First-principles data

compound  space group  case  method  remark  result
Ca2PtO4  #65  -  MACE-MPA-0 (machine-learned potential)  -  volume 15 Å³/atom
TcF6 (technetium hexafluoride)  #148  -  HSE06+D3(BJ)  doubtful: a missing or small moment may come from starting with too little spin, or none  density of states within about 0.2 eV of the Fermi level 0.700 states/eV per atom
CsFeI2Br  C2/m  spins parallel  r²SCAN  -  net magnetic moment 0.8 μB/atom
MnV5Cr2  #139  on the lattice of TiV5Cr2  r2SCAN+rVV10  doubtful  density of states within about 0.2 eV of the Fermi level 1.131 states/eV per atom; spin polarisation near the Fermi level -12.53 %; largest spin moment on one atom 2.058 μB